- gaseous PH2(OSiMe3): PBE0-D3(BJ) dipole moment μ 1.92 D, energy of the highest-lying occupied molecular orbital -7.07 eV, theoretical HOMO–LUMO gap 6.69 eV, zero-point energy (ZPE) 349.4 kJ/mol, S°(298 K) 416 J/(mol K), harmonic ν̃ of the most intense IR band 963 cm-1
- amorphous Al2O3 with 7.2 F per nm², O atom (bonded to H and C; donating an H bond to F) of intact adsorbed acetylacetone (enol), coverage 0.90 per nm²: HSE06 ΔSCF on r2SCAN+rVV10 geometries (remark: not checked against measurements; one small patch, and a learned potential made the glass; the surface is metastable, as it has a lower form) core-level O 1s binding-energy shift (relative to O bonded to H and C in gaseous Hacac) 1.16 eV
- WBr4(ads) on W(110): RPBE//rev-vdW-DF2 (remark: the same calculation in rev-vdW-DF2 missed its lab check on binding energies; some starts fell apart, so it may be short-lived) ΔG of adsorption at 200 °C and a pressure of 10 Pa, harmonic adsorbate model -2.17 eV, ΔG of adsorption at 300 °C and a pressure of 10 Pa, harmonic adsorbate model -1.88 eV, ΔG of adsorption at 400 °C and a pressure of 10 Pa, harmonic adsorbate model -1.59 eV
- an O vacancy with added H near the interface of amorphous SiO2 on amorphous InGaZnO4 (model 2), 1.8 Å into the amorphous SiO2 from interface 2: HISS (remark: one site in one model; shallow levels aren't counted; the passivant doesn't stay bonded at the defect; includes a wider rearrangement of the stack; its depth differs with its charge) lowest-formation-energy charge state with the Fermi level at the valence band edge of amorphous InGaZnO4 3 e, stable defect charge for the Fermi level at the bottom of the conduction band of amorphous InGaZnO4 1 e
- an adlayer of SiCl on Ni-terminated δ-Ni2Si(100) (axes b < a < c), 1.05 nm² cell: RPBE//rev-vdW-DF2 (remark: not checked against measurements; the surface itself rearranges; at best metastable in rev-vdW-DF2) average formation energy per adsorbate at a coverage of 12.4 nm⁻², relative to gas-phase SiH4, HCl and H2 -0.26 eV
- (101) face of alpha-cristobalite SiO2 carrying 4.9 hydroxyls per square nanometre as single silanols, N atom (in BClH2N; bonded to 2 H and B; accepting an H bond from O, donating an H bond to O) of the adsorbed product of the step O-BCl2* + NH3 → O-BCl(NH2)* + HCl (earlier: BCl3 binds at O-H and loses Cl as HCl), at a coverage of 0.61/nm²: HSE06 ΔSCF on r2SCAN+rVV10 geometries (remark: not checked against measurements; the product may have lower forms) ΔBE(N 1s) vs. gas-phase NH3 (reference N bonded to 3 H) -0.39 eV
- amorphous InGaZnO4 with 6.9 OH per nm², reaction HfCl4 → HfCl3* + Cl* at a full inhibitor layer of aniline (bound by aniline + OH* → C6H6N* + H2O; 4.3 per nm²), 1.16 nm² cell, gas at 10 Pa: transition-state theory on optB88-vdW//r2SCAN+rVV10 (remark: not checked against measurements; an unconfirmed saddle; one patch of a glass that a learned potential made; the slab has a lower form; with estimated vibrations) log10 of the rate constant from the adsorbed state in s⁻¹ at 250 °C -4.3
- hydroxylated monoclinic ZrO2 (-111) facet with 4.5 μ-OH groups per nm², surface Zr atom (bonded to 6 O, and to Cl of the adsorbate; 1.7 Å below the adsorbate-free surface's top heavy atom) beside reacted Cl2 (split into Cl (on Zr) and ClHO (with OH from the slab, on Zr)), at a coverage of 0.75/nm²: r2SCAN ΔSCF on r2SCAN+rVV10 geometries (remark: its lab check passed, but had no case like this; other products may be lower; less sure for a transition metal in a compound) binding energy offset of the zirconium 3d5/2 photoemission peak from the substrate's own peak 0.05 eV, initial-state contribution to the substrate-referenced zirconium 3d5/2 binding-energy shift 0.03 eV, final-state (screening) contribution to the Zr 3d5/2 binding energy shift from the substrate line 0.02 eV